We ran HSE06 on Ga3AlP4 in R3m and found that its computed Eg is 2.3 eV.